compound & space group & method & remark & ω$_{max}$(Γ) [cm^-1] \\
\hline
tetragonal Bi$_4$Mn$_2$CaSr & P4mm & PET-OMat-S (machine-learned potential) & not the ground state; without LO-TO splitting & 170 \\